tetragonal double perovskite Sr2FeNbO6 by AM05+U (remark: not the ground state) -> magnetic moment 0.50 μB/atom
Ru2Co3Rh (Pmm2) by WC -> magnetic moment 0.81 μB/atom
orthorhombic ordered VS0.5Se1.5 (#31) by HSE06 hybrid DFT -> magnetic moment 0.38 μB/atom
hexagonal Ni2Mo3O8 (#186), +2% biaxial strain in the (0001) plane, other dimensions held by DFT (PBEsol) (remark: doubtful: this method may have relaxed the cell to another structure than the given one) -> magnetic moment 0.30 μB/atom